Ta4WMoAg2 (space group Amm2, no. 38) by AM05 => electronic DOS in a window of about ±0.2 eV centered on the Fermi energy 0.787 states/eV per atom
YMg5Pd3Zn3 (space group Imm2) by SOGGA => electronic DOS in a window of about ±0.4 eV centered on the Fermi energy 0.390 states/eV per atom
Pb4MgSe2Te3 (space group R3m, no. 160) by DFT (PBEsol) (remark: without LO-TO splitting) => highest optical phonon frequency at Γ 207 cm-1
VRh3Ga2 (space group P4/mmm) by PET-OMat-S (machine-learned potential) => ΔHf -0.56 eV/atom
Zr3Mn3Co3SiGe2 (space group Imm2) by optB88-vdW (remark: doubtful: it includes the strain energy of another functional's geometry) => formation energy referenced to the F-43m phases of ZrMnCoGe and ZrMnCoSi -0.392 meV atom⁻¹
La2PdTe (space group R-3m) by HSE03 => lowest zone-center optical phonon frequency (negative if imaginary) 63.25 cm-1
Al4Se5S (space group P1) by HSE06 hybrid DFT => volume per atom 24.8 Å^3/atom
Cd4STeSe2 (space group Pc, no. 7) by r2SCAN meta-GGA => electron effective mass m* 0.11 m0